Ca4SbPO in I4mm
functional: r2SCAN
effective longitudinal optical phonon frequency: 34 meV

CuGa2AsS2 in I-4m2
functional: r2SCAN
effective longitudinal optical phonon frequency: 37 meV

cadmium beryllium telluride (CdBeTe2) in Pmc2_1
functional: r²SCAN+rVV10 and r²SCAN
effective longitudinal optical phonon frequency: 27 meV

K2PaF7 in C2/c
functional: r2SCAN
effective longitudinal optical phonon frequency: 40 meV

BaAgTeF in P4/nmm
functional: r²SCAN+rVV10 and r²SCAN
effective longitudinal optical phonon frequency: 24 meV

zinc-blende MgSe in F-43m
functional: r²SCAN+rVV10 and r²SCAN
effective longitudinal optical phonon frequency: 43 meV

barium dysprosium copper telluride (BaDyCuTe3) in Cmcm
functional: r²SCAN+rVV10 and r²SCAN
effective longitudinal optical phonon frequency: 17 meV

Nd2O2(O2) in C2/m
functional: r2SCAN
effective longitudinal optical phonon frequency: 61 meV

zinc tungsten nitride (ZnWN2) in P6_3/mmc
functional: r2SCAN
effective longitudinal optical phonon frequency: 31 meV

Ba2CaSeO6 in Fm-3m
functional: r2SCAN
effective longitudinal optical phonon frequency: 60 meV

ordered W0.75Mo0.25Se2 in P-6m2
functional: r²SCAN+rVV10 and r²SCAN
effective longitudinal optical phonon frequency: 34 meV

4H-PbI2 in P63mc
functional: r²SCAN+rVV10 and r²SCAN
effective longitudinal optical phonon frequency: 13 meV

LaSeF in P-6m2
functional: r2SCAN
effective longitudinal optical phonon frequency: 32 meV

sodium indium sulfide (NaInS2) in R-3m
functional: r2SCAN
effective longitudinal optical phonon frequency: 37 meV

SrCaSn2O6 in Pmc21
functional: r2SCAN
effective longitudinal optical phonon frequency: 62 meV

cadmium beryllium sulfide (Cd4BeS5) in I-4
functional: r2SCAN
effective longitudinal optical phonon frequency: 38 meV

RuIn3 intermetallic in P4_2/mnm
functional: r2SCAN
effective longitudinal optical phonon frequency: 23 meV

C3H8ON2 in Fdd2
functional: r²SCAN+rVV10 and r²SCAN
effective longitudinal optical phonon frequency: 53 meV

SrScPO in Pmc2_1
functional: r2SCAN
effective longitudinal optical phonon frequency: 46 meV

CuCdAlTe3 in Cm
functional: r²SCAN+rVV10 and r²SCAN
effective longitudinal optical phonon frequency: 24 meV

Ca3N2 in Ia-3
functional: r2SCAN
effective longitudinal optical phonon frequency: 63 meV

SiB3 in Imma
functional: r2SCAN
effective longitudinal optical phonon frequency: 43 meV

barium silver antimonide (Ba2AgSb) in Fm-3m
functional: r²SCAN+rVV10 and r²SCAN
effective longitudinal optical phonon frequency: 15 meV

praseodymium tantalum oxide (PrTaO4) in P2_1/c
functional: r2SCAN
effective longitudinal optical phonon frequency: 70 meV

Ag3PO4 in C2/c
functional: r2SCAN
effective longitudinal optical phonon frequency: 32 meV

Nd4N2Se3 in C2/c
functional: r2SCAN
effective longitudinal optical phonon frequency: 34 meV

ordered SnSe1.5S0.5 in P-1
functional: r²SCAN+rVV10 and r²SCAN
effective longitudinal optical phonon frequency: 28 meV

PdSeO4 in C2/c
functional: r2SCAN
effective longitudinal optical phonon frequency: 67 meV

ordered Ba0.25Ca0.75S in P6_3/mmc
functional: r²SCAN+rVV10 and r²SCAN
effective longitudinal optical phonon frequency: 41 meV

MgSeF6 in P2_1/c
functional: r2SCAN
effective longitudinal optical phonon frequency: 68 meV

magnesium cadmium zinc sulfide (MgCdZn2S4) in I-42m
functional: r2SCAN
effective longitudinal optical phonon frequency: 42 meV

Y3SbO3 in C2/m
functional: r2SCAN
effective longitudinal optical phonon frequency: 44 meV